crystal  symmetry  system  theory  Seebeck coefficient at 900 K (doping 1e+18 per cm³) [μV/K]  Seebeck coefficient at 900 K (doping 1e+19 per cm³) [μV/K]  Seebeck coefficient at 900 K (doping 1e+20 per cm³) [μV/K]  Seebeck coefficient at 900 K (doping 1e+21 per cm³) [μV/K]
AuTe2I  Pmma  electrons  HSE06 + SOC  18  16  -5  -82